compound  symmetry  method  calculated band gap [eV]
HfIrCuSn  F-43m  r2SCAN meta-GGA  0.2